Calculated properties

Ti2Co3Al2 (R3m) | PET-OMat-S (machine-learned potential) | E_form -0.1 eV per atom
NbSn3S8 (P2/m), two-dimensional structure, 1L nanosheet | rVV10 | E_form -0.5 eV per atom
Ti2W2CoPt3Si8 (C2/m) | PET-OMat-S (machine-learned potential) | E_form -0.4 eV per atom
CoAuSn4 (P4/mmm) | DFT (r2SCAN) | E_form 0.0 eV per atom
MgNi6As2P2 (Amm2) | MACE-MPA-0 (machine-learned potential) | E_form -0.4 eV per atom
Ag2GeS3 (P21/c) | DFT-PBEsol | E_form -0.2 eV per atom [experiment: Ag2GeS3 (Cmc21): formation enthalpy = -198 kJ/mol (298 K, EMF)]
Hf4NiSi (P4/mcc) | r2SCAN-L (remark: doubtful: it includes the strain energy of another functional's geometry) | E_form -0.5 eV per atom
Lu8CNO6 (Fm-3m) | hybrid DFT (HSE06) | E_form -2.4 eV per atom
NaReF6 (Fm-3m) | r2SCAN+D3(BJ)-ATM (remark: doubtful: it includes the strain energy of another functional's geometry) | E_form -2.6 eV per atom
Ag2SeS3 (Cc) | TPSS (remark: doubtful: it includes the strain energy of another functional's geometry) | E_form 0.1 eV per atom
TiRhPtZn (I-4m2) | MACE-MPA-0 (machine-learned potential) | E_form -0.8 eV per atom
Ga8Te3Se5 (Cm), two-dimensional structure, 1L nanosheet | r2SCAN+D3(BJ) | E_form -0.5 eV per atom
CaZr2TeO8 (Cmmm) | MACE-MPA-0 (machine-learned potential) | E_form -2.7 eV per atom
TiSnTaS6 (Cm), sheet, 1 layer | rVV10 | E_form -0.9 eV per atom
Al2S3 (I41md) | DFT (r2SCAN) | E_form -1.2 eV per atom [experiment: Al2S3 (P61): formation enthalpy = -172.9 kcal/mol (298 K, combustion microbomb calorimetry)]
Sc5HfN6 (C2/m) | DFT (r2SCAN) | E_form -2.2 eV per atom
MgYLuNi9 (R3m) | DFT (r2SCAN) | E_form -0.3 eV per atom
Y2Pt10Al3Ga (Amm2) | DFT (r2SCAN) | E_form -1.1 eV per atom
YTiNbIr2 (I-4m2) | MS-PBEl (remark: doubtful: it includes the strain energy of another functional's geometry) | E_form -0.7 eV per atom
InAl3P4 (Cm) | DFT (LDA) (remark: doubtful: it includes the strain energy of another functional's geometry) | E_form -0.5 eV per atom
Ta3WN4 (C2) | r2SCAN+SOC | E_form -1.0 eV per atom
As7P (P1) | DFT-PBEsol (remark: doubtful: it includes the strain energy of another functional's geometry) | E_form 0.1 eV per atom
NaCa3Bi2H (Immm) | DFT-PBEsol | E_form -0.8 eV per atom
V3Ir5 (Amm2) | DFT (r2SCAN) | E_form -0.5 eV per atom